First-principles data

With transition-state theory with Eckart tunneling on ωB97M-V//ωB97X-D3(BJ), we obtain for the protolysis reaction Ta(CH₃)₃Cl₂(g) + CH₃C(O)OH(g) → Ta(CH₃C(O)O)(CH₃)₂Cl₂(g) + CH₄(g) (remark: this method missed its lab check on rates) a common logarithm of the high-pressure limiting rate coefficient in cm³ molecule⁻¹ s⁻¹ at 100 °C of -16.4, a common logarithm of the high-pressure limiting rate coefficient in cm³ molecule⁻¹ s⁻¹ at 200 °C of -16.3, a common logarithm of the high-pressure limiting rate coefficient in cm³ molecule⁻¹ s⁻¹ at 300 °C of -16.2 and a common logarithm of the high-pressure limiting rate coefficient in cm³ molecule⁻¹ s⁻¹ at 400 °C of -16.0.
Calculations on W on Ti's site in TiSi (Pnma) (rich limits set by the pure elements or spontaneous vacancies, ignoring other compounds) with optB86b-vdW on r²SCAN geometries (remark: not checked against measurements) yield a solution energy of W under Ti-rich conditions, relative to bulk W of 1.50 eV and a solution energy of W under Si-rich conditions, relative to bulk W of -0.05 eV.
Calculations on an O atom (neighbours Ga at 1.86 Å (which has 4 O), In at 2.10 Å (5 O), In at 2.14 Å (6 O)) in amorphous In-Ga oxide (In:Ga = 2:1) (defect-free, quenched sample 8, 1 eV broadening, energy scale calibrated to ZnO's measured peak) with r²SCAN with a full core hole (remark: not checked against measurements; a learned potential made the glass) yield an O K-edge absorption intensity at the top of peak 1 of 3 (as a cross section) of 1.16 Mb, a cross section at the 2nd of 3 maxima in the O K-edge NEXAFS of 0.79 Mb and an O K-edge absorption cross section at the 3rd of 3 peaks of 0.33 Mb.
Calculations on H at an interstitial site (Hᵢ) in theta-aluminum(III) oxide (spin magnetic moments of 1 and 0 μB in charge states 0 and -1, respectively) with r²SCAN + one-dimensional multiphonon theory with HSE06 coupling (remark: one charge is never the lowest (negative U); from an extrapolated curve; such values missed their lab check badly, and real capture can be far faster) yield a direct non-radiative multiphonon capture cross-section for electrons at 300 K, defect initially in charge state 0 of 3.4e-14 cm².
Calculations on CH₃CH₂CH₂CH₃ on Al-terminated Ni₂Al₃(10-11) with detailed balance with unit sticking on rev-vdW-DF2 (remark: this method missed its lab check on binding energies) yield a log10(k_des/s⁻¹) at 200 °C of 11.4, a log10(k_des/s⁻¹) at 300 °C of 12.0 and a log10(k_des/s⁻¹) at 400 °C of 12.3.
Calculations on Pd replacing Si at a full screw dislocation in cubic elemental silicon (Fd-3m) (Burgers vector 1/2⟨110⟩, line along ⟨110⟩, core structure: glide set, reconstructed with a double period, one defect per 15.4 Å of line) with r2SCAN yield a dNN(Pd), bulk, q = 0 of 2.34 Å, a q_Löwdin(Pd), bulk, defect charge 0 of 0.38 e and a V_rel in bulk (charge state 0) of -2.1 Å3.
With r²SCAN on HSE06 geometries, we obtain for the Y-Sc pair (YZr–ScZr) in monoclinic zirconium(IV) oxide (charge -1, spin 1/2, about C1 symmetry, nucleus: O with 2 Zr at 2.00 to 2.12 Å and 1 Y at 2.17 Å, 2.9 Å from the atom with the most spin) (remark: this charge is never the stable one; in a test radical the isotropic part was over 25% off the all-electron value) a ¹⁷O isotropic hyperfine coupling constant of -7.49 MHz and an anisotropic part b of the ¹⁷O hyperfine interaction (A∥ = a_iso + 2b) of -6.37 MHz.
With PBE0-D3(BJ)//ωB97X-D3(BJ), we obtain for the gas-phase ion-pair formation e⁻ + CoCp(CO)(py) → CoCp(CO)⁻ + pyridine⁺ + e⁻ (py: pyridine) (remark: not checked against measurements; a ground state's spin is unsure) a 0 K thermochemical threshold energy of 8.76 eV.
Calculations on an O atom (bonded to 4 In at 2.01 to 2.55 Å) in amorphous phase of In-Ga-Zn-O with 4:1:1 cation stoichiometry (defect-free, melt-quenched sample 7) with r2SCAN (remark: such values missed their lab check; a learned potential made the glass) yield a C_Q(¹⁷O) of 3.73 MHz and an EFG asymmetry parameter η of 0.20.
Calculations on the reaction Al(CH3)3* → Al(CH3)2* + CH3* on Al-terminated RuAl(100) precovered with 1.9 chd per nm² (1.61 nm² cell, chd: 1,3-cyclohexadiene) with RPBE//rev-vdW-DF2 (remark: this method puts whole depositions too far uphill; the program warned about an electronic state) yield an energy change of the surface reaction, each species adsorbed on its own of 0.13 eV.
Calculations on an In atom (bonded to 5 O; 3.92 Å from the defect) at interstitial H (charge -1; as H on metal; nearest metals In at 1.8 Å, In at 1.9 Å, Zn at 2.8 Å, Ga at 2.9 Å and Zn at 3.2 Å) in amorphous phase of In-Ga-Zn-O with 5:1:3 cation stoichiometry with r2SCAN (remark: such values missed their lab check, which had only other elements; a learned potential made the glass; usually not the lowest form at this charge; the sign means little, as η is near 1) yield a ¹¹⁵In quadrupolar coupling constant C_Q of -252 MHz and an EFG asymmetry parameter η of 0.99.
Calculations on the Ti-Si pair (TiHf–SiHf) in orthorhombic hafnium(IV) oxide (Pca2₁) (charge -3, spin 3/2, about C1 symmetry, nucleus: O with 3 Hf at 2.07 to 2.18 Å, 4.56 Å from the atom with the most spin) with r²SCAN on HSE06 geometries (remark: a state with opposed spins is lower; the ground state is unsure; the electron may be partly the host's own; in a test radical the isotropic part was over 25% off the all-electron value) yield a ¹⁷O isotropic hyperfine coupling constant of -8.47 MHz and an anisotropic part b of the ¹⁷O hyperfine interaction (A∥ = a_iso + 2b) of -1.06 MHz.
With rev-vdW-DF2//r²SCAN+rVV10, we obtain for the etch reaction ZrF4(s) + 2 H2O(g) → ZrF2(OH)2(g) + 2 HF(g) of bulk ZrF4 (C2/c) (remark: only r2SCAN+rVV10 has a lab check's verdict) an overall reaction energy per removed atom of 2.94 eV.
With r2SCAN, we obtain for an N vacancy with added Cl near the SiO₂/GaN(1-100) interface (at a depth of 0.5 Å in the GaN from interface 1) (remark: one site in one model; one charge is only metastable; includes a wider rearrangement of the stack; its depth differs with its charge; the same calculation in HSE06 missed its lab check) a Fermi level position above the GaN VBM where the stable charge state changes between +2 and +1 of 2.65 eV.
With r²SCAN+rVV10 on rev-vdW-DF2 geometries, we obtain for an ordered monolayer of the carboxylic acid C13H26O2 (R-COOH → RCOO* + H*, R = dodecyl, H* on a surface anion) on bare tetragonal SrTiO3(001), TiO2-ended (3.3 molecules/nm², 1 per cell) (remark: this kind of calculation missed its lab check; such changes were mostly too negative) a surface-dipole contribution to the work function change on coating (vacuum-level step, no band bending) of -0.90 eV.
With r2SCAN, we obtain for in-plane P diffusion at the Cu(111)/TiN(111) coincidence interface (N-terminated TiN) (coincidence-site match of 4:3 surface cells, θ = 30°, TiN strain -2.4%, -2.4%) (remark: this method missed its lab check; an idealized interface) a ΔE for moving the solute from its most stable bulk Cu site to the segregation site (negative = downhill) of -0.22 eV.